First-principles data

With rev-vdW-DF2, we obtain for Rh(EtCp)(cod) adsorbed on Rh(111) precovered with 5.7 CO per nm² (1.57 nm² cell, cod: 1,5-cyclooctadiene) a d_min(C–Rh), adsorbate C to surface Rh of 2.21 angstrom, a longest C-C bond length in the adsorbate of 1.54 angstrom and a largest Rh-C bond length inside the adsorbate of 2.45 angstrom.